With r²SCAN, we obtain for the Mössbauer hyperfine parameters of 193Ir in Ba-Ir-Sn compound Ba2Ir2Sn [C2/c] an iridium isomer shift referenced to metallic iridium of 1.41 mm/s.
Calculations on the 193Ir Mössbauer spectrum of Sc2Ir6C [Fm-3m] with r²SCAN yield an iridium isomer shift referenced to metallic iridium of 0.13 mm/s.
Calculations on the 193Ir Mössbauer spectrum of Sc6IrSe2 [P-62m] with r²SCAN yield an iridium isomer shift referenced to metallic iridium of 2.71 mm/s.
Calculations on the 193Ir Mössbauer spectrum of MgTaIrZn [F-43m] with r²SCAN yield an iridium isomer shift referenced to metallic iridium of 1.53 mm/s and an electric quadrupole splitting at the iridium nucleus of 0.00 mm/s.
With r²SCAN, we obtain for the 193Ir Mössbauer spectrum of Y2IrIn8 [P4/mmm] an iridium isomer shift referenced to metallic iridium of -0.75 mm/s.
Calculations on the Mössbauer hyperfine parameters of 193Ir in Sc-Ir-Zn compound ScIr4Zn8 [I4/mmm] with r²SCAN yield an iridium isomer shift referenced to metallic iridium of -0.35 mm/s.
With r²SCAN, we obtain for the Mössbauer hyperfine parameters of 193Ir in Nb-Cr-Ir compound Nb2Cr3Ir [P63/mmc] an iridium isomer shift referenced to metallic iridium of 2.01 mm/s.
Calculations on the Mössbauer hyperfine parameters of 193Ir in Sc-Ir-Ga compound Sc3IrGa5 [P-62m] with r²SCAN yield an iridium isomer shift referenced to metallic iridium of 0.49 mm/s.
With r²SCAN+rVV10, we obtain for the Mössbauer hyperfine parameters of 193Ir in IrAsS4 [C2/m] an iridium isomer shift referenced to metallic iridium of -0.40 mm/s.
Calculations on the Mössbauer hyperfine parameters of 193Ir in Mg-Ir-Pt compound Mg6IrPt5 [Cmmm] with r²SCAN yield an iridium isomer shift referenced to metallic iridium of -0.33 mm/s.
Calculations on the Mössbauer hyperfine parameters of 193Ir in Sc-Ir-Ga compound Sc2IrGa3 [P63/mmc] with r²SCAN yield an iridium isomer shift referenced to metallic iridium of 0.05 mm/s.
With r²SCAN, we obtain for the 193Ir Mössbauer spectrum of ScRhIrGa [F-43m] an iridium isomer shift referenced to metallic iridium of -0.35 mm/s and an electric quadrupole splitting at the iridium nucleus of 0.00 mm/s.
With r²SCAN, we obtain for the Mössbauer hyperfine parameters of 193Ir in Sr-Ir-Al compound Sr2IrAl2 [R-3m] an iridium isomer shift referenced to metallic iridium of 0.81 mm/s.
With r²SCAN, we obtain for the Mössbauer hyperfine parameters of 193Ir in Y-Nb-Ir compound YNb2Ir2 [I4/mmm] an iridium isomer shift referenced to metallic iridium of 2.76 mm/s.
Calculations on the Mössbauer hyperfine parameters of 193Ir in ThIr3B2 (thorium iridium boride) [P6/mmm] with r²SCAN yield an iridium isomer shift referenced to metallic iridium of 0.09 mm/s.
Calculations on the Mössbauer hyperfine parameters of 193Ir in Rh-Ir compound RhIr [I41/amd] with r²SCAN yield an iridium isomer shift referenced to metallic iridium of 0.45 mm/s.
With r²SCAN, we obtain for the Mössbauer hyperfine parameters of 193Ir in Ca-Ir-In compound Ca2Ir2In3 [C2/m] an iridium isomer shift referenced to metallic iridium of 0.04 mm/s.
Calculations on the 193Ir Mössbauer spectrum of CaIrPd [Imma] with r²SCAN yield an iridium isomer shift referenced to metallic iridium of 1.39 mm/s.
With r²SCAN, we obtain for the 193Ir Mössbauer spectrum of CoNi4Rh2Ir [P2/m] an iridium isomer shift referenced to metallic iridium of 0.92 mm/s.
With r²SCAN, we obtain for the 193Ir Mössbauer spectrum of Sc2Ni3IrSn4 [P-4m2] an iridium isomer shift referenced to metallic iridium of -0.35 mm/s.
Calculations on the Mössbauer hyperfine parameters of 193Ir in Ho5Ir4Si10 (holmium iridium silicide) [P4/mbm] with r²SCAN yield an iridium isomer shift referenced to metallic iridium of 0.54 mm/s.
With r²SCAN, we obtain for the Mössbauer hyperfine parameters of 193Ir in Sc-Ir-Au compound Sc2IrAu [P4/mmm] an iridium isomer shift referenced to metallic iridium of 1.30 mm/s.
Calculations on the 193Ir Mössbauer spectrum of MgIrSn4 [I4/mcm] with r²SCAN yield an iridium isomer shift referenced to metallic iridium of -0.95 mm/s.
With r²SCAN, we obtain for the Mössbauer hyperfine parameters of 193Ir in Ir-Sn compound IrSn [P6/mmm] an iridium isomer shift referenced to metallic iridium of -1.24 mm/s.